| Compound | Space group | Method | Result |
|---|---|---|---|
| orthorhombic CaMnO₃ | - | Boltzmann equation in r2SCAN+U | relative contribution of phonon coherences to the lattice thermal conductivity at room temperature (BTE, r2SCAN+U) 7.56 %; average phonon linewidth-to-frequency ratio at room temperature from the Boltzmann transport equation with r2SCAN+U 1.62 % |
| ordered Ba₀.₇₅Sr₀.₂₅MoO₄ | P1 | Boltzmann equation in r2SCAN+U | relative contribution of phonon coherences to the lattice thermal conductivity at room temperature (BTE, r2SCAN+U) 18.00 %; lattice thermal conductivity anisotropy κ_max/κ_min at room temperature (r2SCAN+U, BTE) 1.23; r2SCAN+U BTE phonon thermal conductivity κ_ph in the direction of poorest heat conduction at room temperature 1.76 W/mK; average phonon linewidth-to-frequency ratio at room temperature from the Boltzmann transport equation with r2SCAN+U 2.50 %; κ_l,avg (300 K, phonon BTE, r2SCAN+U) 1.96 W/mK |